compound; system; functional; remark; Fermi-contact hyperfine coupling a for silicon-29 [MHz]; axial component b of the ²⁹Si hyperfine tensor (A∥ = a + 2b) [MHz]
diamond cubic Si; Co substitutional (Co_Si), charge 0, spin 1/2, about C3v symmetry, nucleus: Si with 4 Si at 2.35 to 2.36 Å, 5.91 Å from the atom with the most spin, mean of 3 alike; DD-PBE0 on HSE06 geometries; "not fully relaxed; may be spin-contaminated; the isotropic part lacks core polarization"; -15.0; -2.43